DFT results

We ran r²SCAN on a Ga atom (bonded to 4 O; 3.32 Å from the defect) at interstitial H (charge -1; as a hydroxyl; nearest metals Ga at 2.5 Å, Ga at 2.5 Å, Ga at 2.7 Å, Ga at 3.2 Å and Ga at 3.2 Å) in a-Ga2O3 (remark: not checked against measurements; a learned potential made the glass; metals trap two of the electrons; without the cell's charged background, about 0.2 eV higher per unit of positive charge; with the core hole its sign may differ) and found that its initial-state contribution to the Ga 1s binding energy shift from the average over Ga atoms in the defect-free film is -0.35 eV and its initial-state contribution to the Ga 1s binding energy shift, referenced to the same atom with no defect present is -0.07 eV. We ran r²SCAN on a Ga atom (bonded to 4 O; 3.48 Å from the defect) at an O vacancy (charge +2; the missing O was bonded to 3 Ga; nearest metals Ga at 1.8 Å, Ga at 2.1 Å, Ga at 2.8 Å, In at 3.1 Å and Ga at 3.5 Å) in amorphous In-Ga mixed oxide with a molar In-to-Ga ratio of 1:2 (remark: not checked against measurements; a learned potential made the glass; without the cell's charged background, about 0.2 eV higher per unit of positive charge; with the core hole its sign may differ) and found that its initial-state contribution to the Ga 1s binding energy shift from the average over Ga atoms in the defect-free film is -0.01 eV and its initial-state contribution to the Ga 1s binding energy shift, referenced to the same atom with no defect present is -0.17 eV. When a Ga atom (neighbours O at 1.82, 1.85 and 1.87 Å; H at 1.65 Å; nearest metal Ga at 3.00 Å; 1.65 Å from the defect) at an O vacancy holding two H (charge +2; as one H on metal and a hydroxyl; the missing O was bonded to 1 Ga and 2 Zn; nearest metals Ga at 1.9 Å, Zn at 2.0 Å, Zn at 2.5 Å, Ga at 3.3 Å and Zn at 3.4 Å) in amorphous In-Ga-Zn oxide (In:Ga:Zn = 1:1:2) is calculated with r²SCAN (remark: not checked against measurements; a learned potential made the glass; without the cell's charged background, about 0.2 eV higher per unit of positive charge; with the core hole its sign may differ), the initial-state contribution to the Ga 1s binding energy shift from the average over Ga atoms in the defect-free film is 0.53 eV and the initial-state contribution to the Ga 1s binding energy shift, referenced to the same atom with no defect present is 0.64 eV. When a Ga atom (bonded to 5 O; 3.79 Å from the defect) at interstitial H (charge -1; as H on metal; nearest metals Ga at 1.6 Å, In at 1.9 Å, Ga at 2.9 Å, In at 3.3 Å and Ga at 3.4 Å) in non-crystalline In–Ga–Zn oxide with [In]:[Ga]:[Zn] = 2:3:1 is calculated with r²SCAN (remark: not checked against measurements; a learned potential made the glass; usually not the lowest form at this charge; includes a lasting rearrangement of the glass; without the cell's charged background, about 0.2 eV higher per unit of positive charge; with the core hole its sign may differ), the initial-state contribution to the Ga 1s binding energy shift from the average over Ga atoms in the defect-free film is 0.11 eV and the initial-state contribution to the Ga 1s binding energy shift, referenced to the same atom with no defect present is 0.22 eV. We ran r²SCAN on a Ga atom (bonded to 4 O; 3.99 Å from the defect) at an O vacancy (charge 0; the missing O was bonded to 2 In, 1 Ga and 1 Zn; nearest metals In at 1.7 Å, Ga at 1.8 Å, Zn at 2.2 Å, In at 2.4 Å and In at 3.4 Å) in non-crystalline In–Ga–Zn oxide with [In]:[Ga]:[Zn] = 3:2:1 (remark: not checked against measurements; a learned potential made the glass; with the core hole its sign may differ) and found that its initial-state contribution to the Ga 1s binding energy shift from the average over Ga atoms in the defect-free film is 0.10 eV and its initial-state contribution to the Ga 1s binding energy shift, referenced to the same atom with no defect present is 0.14 eV. We ran r²SCAN on a Ga atom (bonded to 4 O; 3.54 Å from the defect) at an O vacancy with one H 3.7 Å away (charge +1; as H on metal; the missing O was bonded to 3 In and 2 Zn; the metals nearest to the vacant site are Zn at 2.2 Å, In at 2.2 Å, In at 2.3 Å, In at 2.5 Å and Zn at 2.5 Å) in non-crystalline In–Ga–Zn oxide with [In]:[Ga]:[Zn] = 2:1:3 (remark: not checked against measurements; a learned potential made the glass; without the cell's charged background, about 0.2 eV higher per unit of positive charge; with the core hole its sign may differ) and found that its initial-state contribution to the Ga 1s binding energy shift from the average over Ga atoms in the defect-free film is 0.21 eV and its initial-state contribution to the Ga 1s binding energy shift, referenced to the same atom with no defect present is 0.01 eV. When a Ga atom (bonded to 4 O; 2.74 Å from the defect) at interstitial H (charge -1; as H on metal; nearest metals In at 1.8 Å, Zn at 1.9 Å, Ga at 2.7 Å, Zn at 2.8 Å and In at 3.6 Å) in non-crystalline In–Ga–Zn oxide with [In]:[Ga]:[Zn] = 2:1:2 is calculated with r²SCAN (remark: not checked against measurements; a learned potential made the glass; usually not the lowest form at this charge; includes a lasting rearrangement of the glass; without the cell's charged background, about 0.2 eV higher per unit of positive charge; with the core hole its sign may differ), the initial-state contribution to the Ga 1s binding energy shift from the average over Ga atoms in the defect-free film is 0.06 eV and the initial-state contribution to the Ga 1s binding energy shift, referenced to the same atom with no defect present is -0.02 eV. We ran r²SCAN on a Ga atom (neighbours O at 1.81, 1.86, 1.86 and 1.87 Å; nearest metal Zn at 2.73 Å) in amorphous Ga-Zn oxide (Ga:Zn = 1:5) (defect-free, quenched sample 6) (remark: not checked against measurements; a learned potential made the glass) and found that its initial-state contribution to the Ga 1s binding energy shift from the average over Ga atoms in the defect-free film is 0.08 eV. We ran r²SCAN on a Ga atom (with a share of the trapped electrons; neighbours O at 1.89, 1.91, 2.08 and 2.08 Å; nearest metal In at 2.66 Å; 1.85 Å from the defect) at an O vacancy (charge 0; the missing O was bonded to 1 In and 2 Ga; nearest metals In at 1.8 Å, Ga at 1.8 Å, Ga at 2.7 Å, Ga at 3.0 Å and In at 3.6 Å) in amorphous In-Ga mixed oxide with a molar In-to-Ga ratio of 2:1 (remark: not checked against measurements; a learned potential made the glass; the structure isn't a minimum in HSE06; it may ionize in a larger cell; with the core hole its sign may differ) and found that its initial-state contribution to the Ga 1s binding energy shift from the average over Ga atoms in the defect-free film is 0.08 eV and its initial-state contribution to the Ga 1s binding energy shift, referenced to the same atom with no defect present is 0.14 eV. We ran r²SCAN on a Ga atom (bonded to 4 O; 2.77 Å from the defect) at an O vacancy holding one H (charge +1; as H on metal; the missing O was bonded to 3 Ga; nearest metals Ga at 1.8 Å, Ga at 1.8 Å, Ga at 2.0 Å, Zn at 2.9 Å and Ga at 3.0 Å) in amorphous Ga-Zn oxide (Ga:Zn = 5:1) (remark: not checked against measurements; a learned potential made the glass; without the cell's charged background, about 0.2 eV higher per unit of positive charge; with the core hole its sign may differ) and found that its initial-state contribution to the Ga 1s binding energy shift from the average over Ga atoms in the defect-free film is -0.17 eV and its initial-state contribution to the Ga 1s binding energy shift, referenced to the same atom with no defect present is 0.01 eV. When a Ga atom (bonded to 5 O; 2.52 Å from the defect) at interstitial H (charge +1; as a hydroxyl; nearest metals Ga at 2.4 Å, Ga at 2.5 Å, Ga at 2.6 Å, Ga at 3.0 Å and Ga at 3.4 Å) in amorphous In-Ga mixed oxide with a molar In-to-Ga ratio of 1:5 is calculated with r²SCAN (remark: not checked against measurements; a learned potential made the glass; without the cell's charged background, about 0.2 eV higher per unit of positive charge; with the core hole its sign may differ), the initial-state contribution to the Ga 1s binding energy shift from the average over Ga atoms in the defect-free film is 0.47 eV and the initial-state contribution to the Ga 1s binding energy shift, referenced to the same atom with no defect present is 0.17 eV. We ran r²SCAN on a Ga atom (bonded to 4 O; 2.57 Å from the defect) at interstitial H (charge +1; as a hydroxyl; nearest metals Ga at 2.4 Å, Ga at 2.6 Å, In at 2.6 Å, Zn at 2.8 Å and In at 3.3 Å) in non-crystalline In–Ga–Zn oxide with [In]:[Ga]:[Zn] = 1:4:1 (remark: not checked against measurements; a learned potential made the glass; includes a lasting rearrangement of the glass; without the cell's charged background, about 0.2 eV higher per unit of positive charge; with the core hole its sign may differ) and found that its initial-state contribution to the Ga 1s binding energy shift from the average over Ga atoms in the defect-free film is -0.54 eV and its initial-state contribution to the Ga 1s binding energy shift, referenced to the same atom with no defect present is -0.01 eV. When a Ga atom (bonded to 6 O; to 4 O without the defect; 2.66 Å from the defect) at interstitial H (charge -1; as a hydroxyl; nearest metals Ga at 2.5 Å, Ga at 2.7 Å, Ga at 3.1 Å, Ga at 3.3 Å and Ga at 3.3 Å) in amorphous Ga-Zn mixed oxide with a molar Ga-to-Zn ratio of 2:1 is calculated with r²SCAN (remark: not checked against measurements; a learned potential made the glass; metals trap two of the electrons; includes a lasting rearrangement of the glass; without the cell's charged background, about 0.2 eV higher per unit of positive charge; with the core hole its sign may differ), the initial-state contribution to the Ga 1s binding energy shift from the average over Ga atoms in the defect-free film is 0.12 eV and the initial-state contribution to the Ga 1s binding energy shift, referenced to the same atom with no defect present is -0.64 eV. We ran r²SCAN on a Ga atom (bonded to 4 O; 2.47 Å from the defect) at an O vacancy with one H 2.9 Å away (charge -1; as H on metal; the missing O was bonded to 3 In; the metals nearest to the vacant site are In at 1.9 Å, In at 1.9 Å, In at 2.0 Å, Zn at 2.9 Å and Ga at 3.5 Å) in non-crystalline InGaZnO4 formed by cooling at 3 kelvin per picosecond (remark: not checked against measurements; a learned potential made the glass; metals trap two of the electrons, and in HSE06 such forms are almost never as stable as charge +1; includes a lasting rearrangement of the glass; without the cell's charged background, about 0.2 eV higher per unit of positive charge; with the core hole its sign may differ) and found that its initial-state contribution to the Ga 1s binding energy shift from the average over Ga atoms in the defect-free film is 0.04 eV and its initial-state contribution to the Ga 1s binding energy shift, referenced to the same atom with no defect present is -0.22 eV. When a Ga atom (bonded to 4 O; 3.68 Å from the defect) at interstitial H (charge -1; as a hydroxyl; nearest metals Ga at 2.5 Å, Zn at 2.6 Å, Zn at 2.7 Å, Ga at 2.7 Å and Ga at 3.6 Å) in amorphous Ga-Zn mixed oxide with a molar Ga-to-Zn ratio of 1:1 is calculated with r²SCAN (remark: not checked against measurements; a learned potential made the glass; metals trap two of the electrons; includes a lasting rearrangement of the glass; without the cell's charged background, about 0.2 eV higher per unit of positive charge; with the core hole its sign may differ), the initial-state contribution to the Ga 1s binding energy shift from the average over Ga atoms in the defect-free film is 0.47 eV and the initial-state contribution to the Ga 1s binding energy shift, referenced to the same atom with no defect present is 0.35 eV.